Q: What does GGA-PBEsol give for MgCd2Zn3Se6 (Cm) (remark: without LO-TO splitting)?
A: The highest Γ-point phonon frequency is 299 cm-1.

Task: estimate the r²SCAN result for BaCu2O2 (I41/amd) (+6.75% shear strain between [001] and [100]).
Answer: elastic strain energy 4.412 meV/atom and shearing stress 1.291 GPa